Compound & Symmetry & System & Functional & Remark & Result \\
\hline
α-quartz SiO2(10-10) with 7.6 vicinal silanols per nm² & - & Cl atom (bonded to Hf; 4.6 Å above the adsorbate-free surface's top heavy atom) of intact adsorbed HfCl4, coverage 0.76 per nm² & HSE06 ΔSCF on r2SCAN+rVV10 geometries & not checked against measurements & Cl 2p3/2 core-electron binding energy shift (ΔCEBE) relative to Cl bound to Hf in an isolated HfCl4 molecule -1.60 eV \\
4H-SiC & - & C_{Si}-P_{Si} complex, both on k sites of Si, spin moment 0 μB in charge state +1 and 1 μB in charge state 0 & DD-r2SCAN & one charge is never the lowest (negative U) & total mass-weighted distortion ΔQ (+1/0) 2.77 amu^½ Å; max. atomic displacement, +1/0 0.51 Å \\
HF-mediated oxidation of the Si-H linkage of cluster Si(GeH3)3-H (SiGe model) by H2O2 in H2O & - & 3 extra waters included explicitly, relative to the preassociated etchant at 1 M, single-step oxidation path & ωB97M-V/SMD//B3LYP-D4 & this method missed its lab check & gas-phase electronic energy component of the Gibbs free energy of activation at 25 °C 109.0 kJ/mol; continuum solvation contribution to the Gibbs energy of activation at 25 °C -11.0 kJ/mol; ΔZPE‡ at 25 °C -4.9 kJ/mol; thermal enthalpy term in the activation free energy at 25 °C 2.1 kJ/mol; activation entropy term −TΔS‡ at 25 °C 50.0 kJ/mol \\
gaseous ZnEt(OH) & - & name: ethyl(hydroxo)zinc & binary-encounter-Bethe (BEB) theory on G0W0 levels//ωB97X-D3(BJ) & not checked against measurements & electron energy E_max at peak ionization cross section 86 eV \\
YAG (Y3Al5O12) & Ia-3d, cubic & Rh_{Al} defect, substitutional site 16a, coordination number 6 with O ligands, mean bond length at the site 1.92 Å & r2SCAN with HSE06 band edges & a charge may not be stable; the carriers may be the host's own; a further charge may be stable & most positive stable charge state 3 e \\
untwisted (0°) bilayer of PtS2 atop HfS2 under in-plane interlayer translation from AbC AbC to AbC BcA & - & site order bottom to top, uppercase = anion, coherently strained layers & optB86b-vdW & not checked against measurements; this method probably binds layers somewhat too strongly & interlayer binding energy for AbC AbC stacking 23.16 meV Å⁻²; interlayer sliding barrier out of the AbC AbC stacking 33.84 meV per unit cell; areal energy barrier to sliding, leaving the AbC AbC stacking configuration 3.055 meV Å⁻²; interlayer slip barrier from AbC BcA stacking 6.08 meV per unit cell \\
adsorbate-free Ta(110) & - & surface Ta atom (bonded to 10 Ta, and to Si of the adsorbate; level with the adsorbate-free surface's top heavy atom) beside reacted SiHMe3 (split into C3H9Si (on Ta) and H (on Ta)), surface coverage 0.81 nm⁻² & r2SCAN on r2SCAN+rVV10 geometries & other products may be lower & Bader charge on Ta in the ground state 0.09 e; Bader charge on core-ionised Ta, counting the hole's positive charge -0.67 e \\
polar orthorhombic (Pca21) ZrO2 with Tm on 6.25% of the cation sites and compensating vacancies on 1.56% of the O sites & - & stress-free, one quasi-random Zr30Tm2O63 cell, uniform polarization reversal with oxygen crossing the cation planes, through Pbcm & DFT-LDA & not checked against measurements & ferroelectric switching energy barrier 135.3 meV per formula unit; end-point energy difference of the switching path (final minus initial) at fixed dopant arrangement 1.9 meV per formula unit; Ps along c (ΔP/2) 66.6 μC/cm² \\
cubic TiC & Fm-3m, cubic & Sn impurity, Δμi ≤ 0 and vacancy E_f ≥ 0 as the only bounds on the rich limits, no limits from other compounds & optB86b-vdW on r2SCAN geometries & not checked against measurements & Ti-rich equilibrium activation enthalpy of interstitial diffusion, with its most stable site as the zero of energy 8.53 eV; C-rich equilibrium activation enthalpy of interstitial diffusion, with its most stable site as the zero of energy 9.40 eV \\
H interstitial near the interface of pseudomorphic In0.5Ga0.5P with GaAs(001) & - & 4.2 Å from interface 1 on the GaAs side, q = +1: bonded to 1 As and 1 Ga, q = -1: bonded to 1 Ga & HSE06 hybrid DFT & one site in one model & net spin moment of the cell at charge +1 0.00 μ_B; nearest-neighbor distance of the H atom, to As, charge state +1 1.528 Å; net atomic charge on the H atom from IAO population analysis, charge state +1 -0.05 e \\
amorphous indium-gallium oxide (2:1 In:Ga) & - & H atom (of a hydroxyl; nearest O at 0.977 and 1.99 Å; its O has In at 2.13 Å (which has 5 O), In at 2.14 Å (6 O)) at interstitial H (charge +1; as a hydroxyl; nearest metals In at 2.6 Å, In at 2.8 Å, In at 2.8 Å, Ga at 3.3 Å and In at 3.6 Å) & LAK on r2SCAN geometries & such values missed their lab check, which had only other elements; a learned potential made the glass & C_Q(²H) 0.259 MHz; quadrupolar asymmetry parameter ηQ 0.07 \\
AlH(CH3)2(ads) → Al(CH3)2(ads) + H(ads) over Cp-precovered (3.7 per nm²) Al/Ni-terminated NiAl(110) & - & simulation cell of 1.64 nm² in the surface plane & RPBE//rev-vdW-DF2 & the layer rearranges into a higher form than its reference, and a lower one may exist; the clean surface's cell may differ in width & ΔEa,app (covered − clean), with gas-phase reference states 0.97 eV \\
otherwise uncovered (10-10) surface of AlN & - & reaction Ga(CH3)3(g) + NH2* → NH(Ga(CH3)2)* + CH4(g) (exchange with a surface group; the two bonds swap partners) at a surface Al atom, H bonded to a neighbouring N, A = 1.23 nm² per cell & r2SCAN+rVV10 & the reference surface relaxed to a lower form; the surface rearranged as it relaxed & change in the pre-reaction adsorption energy on including ZPE 0.06 eV \\
tetragonal In & I4/mmm, tetragonal & body-centered tetragonal, relaxed shear in the (011)[100] system & r2SCAN meta-GGA & in r2SCAN the structure is unstable, or nearly so, even before it's strained; so low a stress is rough, and there may be a later peak & true stress in shear at 1.4% strain 0.09 GPa; true stress in shear at 3.5% strain 0.20 GPa; true stress in shear at 5.2% strain 0.27 GPa; true stress in shear at 6.1% strain 0.28 GPa; true stress in shear at 7% strain 0.29 GPa; true stress in shear at 7.4% strain 0.29 GPa \\
beta-Si3N4 & P63/m & C on Si's site next to a vacancy of N, on the N site with 3 Si neighbours at a mean 1.73 Å, net spin 0 μB at charge +1 and 1 μB at charge 0 & HISS & this method missed its lab check & E(+/0) - E_VBM 3.53 eV; E_CBM - E(+/0) 3.09 eV \\
LaCl3(10-10) & - & reaction La* + 3 Cl* + 3 iPrOH(g) → La vacancy + La(OiPr)3(g) + 3 HCl(g) at a top La atom (originally bonded to 8 Cl), 1.96 nm² cell & r2SCAN+rVV10 & this method missed its lab check on which materials etch & overall reaction energy, normalized per atom removed 6.72 eV \\
zinc blende ZnSe & F-43m, cubic & Al_{Zn}-H_{i} complex, charge 0, C3v symmetry, local vibrational mode: the highest of 3, mainly a stretch of Al-H & r2SCAN meta-GGA & - & KE(defect H)/KE(mode) 0.97; KE(defect Al)/KE(mode) 0.03; displacement angle θ relative to ⟨111⟩ (defect H) 0 ° \\
tetragonal TiAl & P4/mmm, tetragonal & L10 phase, relaxed shear along [11-2] on the (111) plane & r2SCAN meta-GGA & run without spin, though a magnetic state lies lower at the highest stress & E_strain at shear strain γ = 1.4% 0.5 meV per atom; E_strain at shear strain γ = 3.5% 3.4 meV per atom; E_strain at shear strain γ = 7% 12.6 meV per atom; E_strain at shear strain γ = 10.5% 25.7 meV per atom \\
diamond cubic Si & - & Se_{Si}-Ni_{i} complex, charge +1, spin 1/2, about Cs symmetry, nucleus: Se with 1 Ni at 2.43 Å and 4 Si at 2.46 to 2.68 Å, part of the defect, 2.49 Å from the atom with the most spin & DD-PBE0 on HSE06 geometries & probably depends on the cell's size & ∫(ρ↑ − ρ↓) dV over the atom's Voronoi cell 0.049 electrons \\
NH2 adsorbed on the (10-15) face of ruthenium with an existing adlayer of 1.8 EtCp/nm² & - & simulation cell of 1.69 nm² in the surface plane & r2SCAN+rVV10//rev-vdW-DF2 & the same calculation in rev-vdW-DF2 missed its lab check on clean surfaces; the clean surface's cell may differ in width & E_ads − E_ads(clean surface), positive if weaker 0.14 eV \\
Ga dangling bond (backed by three As) with Mg in place of the Ga near the interface of Al2O3 on In0.5Ga0.5As(110) & - & 0.8 Å deep in In0.5Ga0.5As from interface 2, the bottom (110) face of In0.5Ga0.5As in contact with Al2O3 & HISS & one site in one model; shallow levels aren't counted & defect charge q stable over the whole In0.5Ga0.5As bandgap 0.00 e \\
gaseous Zr(NMe2)3(O2CH)⁺ & - & doublet, cation of: tris(dimethylamido)(formato)zirconium & ωB97X-D3(BJ) & - & shortest distance from the central zirconium atom to a ligand nitrogen atom 1.979 Å; longest center-to-ligand Zr–N distance 2.273 Å; shortest distance from the central zirconium atom to a ligand oxygen atom 2.209 Å; longest center-to-ligand Zr–O distance 2.220 Å; smallest angle between two Zr–N bonds at the same Zr atom 95 °; maximum N–Zr–N valence angle 117 ° \\
amorphous In-Ga-Zn-O (In:Ga:Zn = 2:3:1) & - & O atom (bonded to 1 In and 2 Ga; 2.82 Å from the defect) at interstitial H (charge +1; as a hydroxyl; nearest metals Ga at 2.5 Å, Ga at 2.6 Å, Ga at 2.6 Å, Zn at 2.7 Å and In at 2.8 Å) & HSE06 on r2SCAN geometries & such values missed their lab check; a learned potential made the glass & ¹⁷O NMR quadrupolar coupling parameter C_Q 6.15 MHz \\
aqueous cleavage of the Si-As bond of SiH2(OH)-AsH2 (a cluster model of arsenic-doped silicon) by HF with H3O⁺ & - & associative mechanism, 3 additional explicit waters, preformed etchant complex at 1 mol/L & PBE0-D3(BJ)/SMD//B3LYP-D4 & this method missed its lab check; in ωB97M-V/SMD it lies below a neighboring minimum, so is no barrier from that side & Gibbs free energy change at 25 °C from the isolated reactants to the third transition state (transfer of hydrogen) 29.5 kJ/mol \\
glassy LaAlO3 & - & reaction Al-O + H2O → Al-OH + H-O of one molecule with one Al-O bond, at one 1.76 Å bond picked for a low transition state and for a low product, with the attacked Al bonded to 4 O, and the leaving O to 2 Al and 1 La at angles of 95° and 121° to the bond & r2SCAN+rVV10 & not checked against measurements; a learned potential made the glass; other bonds change too; the search is unsure in glasses with a metal; the energy may include a settling of the glass & encounter complex energy relative to the infinitely separated molecule and glass -0.39 eV \\
Rh & Fm-3m & step along [1-10] on the (110) surface, unreconstructed, one layer high, from the vicinal (7 7 -1) surface with terraces 13.2 Å wide, mean over the Rh atoms with 11 neighbours within 3.20 Å & DFT (PBEsol) & - & displacement u⊥ from the bulk lattice site (normal to the vicinal plane, positive outwards) 0.03 Å; mean bond strain with respect to the bulk crystal -0.5 %; centre of the occupied d band (εd − EF) -3.00 eV \\
hydroxylated anatase TiO2(001) at a terminal OH coverage of 4.7 nm⁻² & - & Br atom (bonded to Hf, and to Ti of the surface; one of 4 alike) of intact adsorbed HfBr4, surface coverage 0.78 nm⁻² & PBEsol ΔSCF on r2SCAN+rVV10 geometries & its lab check passed, but had no case like this; the real surface's full reconstruction is left out & BE(Br 3d5/2) relative to E_vac of the surface prior to adsorption (single-line experimental calibration) 74.14 eV \\
adsorbate-free Ir(111) & - & C atom (bonded to 3 H and B, and to Ir of the surface; one of 3 alike) of intact adsorbed BMe3, surface coverage 0.98 nm⁻² & PBEsol ΔSCF on r2SCAN+rVV10 geometries & its lab check passed, but had no case like this; at best metastable, as a reacted form is lower & C 1s binding energy (referenced to the Fermi level, calibrated to one measured line) 283.68 eV \\
hexagonal La2O3 & P-3m1, trigonal & V_{O}-H_{i} complex, charge -3, spin 1, on the O site with 4 La at a mean 2.39 Å, about C3v symmetry, nucleus: La with 7 O at 2.36 to 2.87 Å and 1 H at 2.38 Å, 3.76 Å from the atom with the most spin & HSE06 hybrid DFT & not fully relaxed & ∫(ρ↑ − ρ↓) dV over the atom's Voronoi cell 0.001 electrons \\
amorphous In-Ga-Zn oxide (In:Ga:Zn = 2:1:3) & - & mean spectrum of 8 random O atoms, defect-free, quenched sample 3, 1 eV broadening, energy scale calibrated to ZnO's measured peak & r2SCAN with a full core hole & such values missed their lab check; a learned potential made the glass & rising-edge energy at 0.25 Mb in the O K-edge absorption spectrum 532.20 eV; centroid energy of the O K-edge absorption spectrum between 528 and 548 eV 538.59 eV; position of the 1st of 2 absorption peaks at the O K edge 534.1 eV; O K-edge NEXAFS peak energy (2nd peak out of 2) 537.6 eV \\
monoclinic Ga2O3 & - & In_{Ga}-Si_{Ga} complex, charge +1, at a 6-fold site of Ga and a 4-fold site of Ga, C1 symmetry, local vibrational mode: the 2nd highest of 4 & r2SCAN meta-GGA & its lab check passed, but had no case like this & change in harmonic wavenumber when the defect's silicon-28 atom is replaced by silicon-30 -10.9 cm-1; ¹⁶O → ¹⁸O isotope shift of the harmonic frequency for an O atom 1.64 Å from the defect Si atom -16.9 cm-1 \\
cubic Al2Sc & Fd-3m, cubic & free-standing [110] nanowire (d = 0.8 nm), 15 atoms per unit cell, composition Al10Sc5 & RPBE on rescaled r2SCAN geometries & - & g(EF), electronic density of states per atom at the Fermi level 0.643 states/(eV atom) \\